Simulation summary

AgZnVSO3 [P1] by DFT (PBEsol) -> volumetric mass density 4.393 g/cm^3, mean nearest-neighbour distance 1.906 angstrom, a 4.985 angstrom, lattice constant b 5.258 angstrom, mean nearest-neighbour (NN) distance of oxygen for a coordination number of 2 1.820 angstrom, mean nearest-neighbour (NN) distance of sulfur for a coordination number of 2 2.254 angstrom
LiAg2Si [Fm-3m] by r2SCAN meta-GGA -> volumetric mass density 6.874 g/cm^3, mean nearest-neighbour distance 2.699 angstrom, a 6.234 angstrom, mean bond length between the Ag site and its 8 nearest neighbours 2.699 angstrom